{"compound": "the reaction MoBr* → Mo* + Br* on Mo/Si-terminated tetragonal MoSi2(110)", "method": "rev-vdW-DF2", "remark": "this method missed its lab check; the saddle has no imaginary mode on a rigid slab", "activation barrier from the adsorbed reactant [eV]": 0.83}
{"compound": "gas-phase dissociative ionization e⁻ + NiH(dmamp) → NiH + dmamp⁺ (rearranged) + 2 e⁻", "system": "dmamp: 1-dimethylamino-2-methyl-2-propoxo", "method": "ωB97M-V//ωB97X-D3(BJ)", "remark": "not checked against measurements", "thermochemical threshold energy at 0 K [eV]": 8.25}
{"compound": "a-InGaO (In:Ga = 1:5)", "system": "Ga atom (bonded to 5 O; 3.63 Å from the defect) at an O vacancy holding two H (charge 0; as two H on metals; the missing O was bonded to 3 Ga; nearest metals Ga at 1.9 Å, Ga at 2.0 Å, Ga at 2.1 Å, Ga at 3.7 Å and Ga at 3.9 Å)", "method": "r2SCAN", "remark": "such values missed their lab check; a learned potential made the glass", "quadrupole coupling C_Q of ⁷¹Ga [MHz]": 12.5, "field-gradient asymmetry η": 0.47}
{"compound": "second transition state in the aqueous cleavage of the Sc-O bond of Sc(OH)2(H2O)-OSi(OH)3 (a cluster model of a silicate of Sc) by F⁻", "system": "3 further explicit waters, etchant at 1 mol/L, a path on which the metal first binds the new group; at this point: 2 H transfers", "method": "B3LYP-D4/C-PCM", "Sc-O distance (bond to the leaving group) [Å]": 2.260, "magnitude of the imaginary frequency [cm-1]": 919}
{"compound": "gaseous PtH(CH3)2Br(CO)", "method": "ωB97X-D3(BJ)", "remark": "a species has a lower, rearranged form", "dipole moment [D]": 4.58}
{"compound": "Nb interstitial in a-Ta39Al14N47", "system": "geometry-optimized from the largest cavities, site average", "method": "r2SCAN", "remark": "a learned potential made the glass", "Bader charge of Nb (at the easiest hop's saddle) [e]": 1.31, "Bader volume of Nb (at the easiest hop's saddle) [Å³]": 14.3, "magnetic moment of Nb (at the easiest hop's saddle) [μB]": 0.1, "distance from Nb to its nearest atom (at the easiest hop's saddle) [Å]": 2.04}
{"compound": "monoclinic Ga2O3", "system": "calcium–zirconium complex (Ca_Ga–Zr_Ga), global-minimum configuration found for each charge state", "method": "HSEsol", "remark": "not checked against measurements", "lowest principal value of the elastic dipole (positive if it expands the crystal) (charge 0) [eV]": 22.0, "middle principal value of the elastic dipole (positive if it expands the crystal) (charge 0) [eV]": 24.3, "highest principal value of the elastic dipole (positive if it expands the crystal) (charge 0) [eV]": 27.0}
{"compound": "amorphous multicomponent oxide with In, Ga and Zn cations in a mole ratio of 3:1:1", "system": "O atom (bonded to 2 In and 1 Zn; to 2 In and 2 Zn without the defect; 2.99 Å from the defect) at an O vacancy with one H 3.9 Å away (charge -1; as H on metal; the missing O was bonded to 2 In and 1 Zn; the metals nearest to the vacant site are Ga at 1.1 Å, Zn at 1.8 Å, Zn at 2.0 Å, In at 3.3 Å and Zn at 3.4 Å)", "method": "r2SCAN", "remark": "such values missed their lab check; a learned potential made the glass; it may ionize in a larger cell; metals trap two of the electrons, and in HSE06 such forms are almost never as stable as charge +1", "quadrupole coupling C_Q of ¹⁷O [MHz]": -3.70, "field-gradient asymmetry η": 0.47}
{"compound": "clean (100) facet of TiN", "system": "ordered monolayer of the phosphonic acid C12H24F3O3P (R-PO(OH)2 → RPO3H* + ½ H2, R = 12,12,12-trifluorododecyl), Γ = 3.74 molecules nm⁻², 1/cell", "method": "BEEF-vdW on rev-vdW-DF2 geometries", "remark": "this kind of calculation missed its lab check; such changes were mostly too negative", "change in work function on coating [eV]": 1.35}
{"compound": "bare Ir(111)", "system": "band of the scissor of CH2 bonded to C and Zn (one mode per cell) at the reacting site after the step ZnEt2 → ZnEt* + Et*, 1.0 nm² cell", "method": "rev-vdW-DF2", "remark": "not checked against measurements; the product may have lower forms", "infrared intensity (per cell, field normal to the surface) [km/mol]": 0.7}
{"compound": "Al(acac)(CH3)2* on Mo(111)", "system": "acac: acetylacetonate", "method": "r2SCAN+rVV10//rev-vdW-DF2", "remark": "the same calculation in rev-vdW-DF2 missed its lab check on binding energies", "harmonic free energy of adsorption at 10 Pa (200 °C) [eV]": -2.48, "harmonic free energy of adsorption at 10 Pa (300 °C) [eV]": -2.15, "harmonic free energy of adsorption at 10 Pa (400 °C) [eV]": -1.81}
{"compound": "HfZrO4", "space_group": "Pc", "system": "Mn on Hf's site, polar orthorhombic phase, Hf and Zr in alternate (001) planes, charge +1, spin 2, about C1 symmetry, nucleus: O with 1 Mn at 1.97 Å, 1 Zr at 2.41 Å and 1 Hf at 2.51 Å, 1.97 Å from the atom with the most spin", "method": "PBEsol on HSE06 geometries", "remark": "a state with opposed spins is lower; the ground state is unsure", "isotropic ¹⁷O hyperfine coupling a [MHz]": -6.40, "axial ¹⁷O hyperfine coupling b (A∥ = a + 2b) [MHz]": -21.9, "quadrupole coupling eQVzz/h of ¹⁷O [MHz]": -7.66, "net spin on the atom (in its Voronoi cell) [electrons]": 0.628}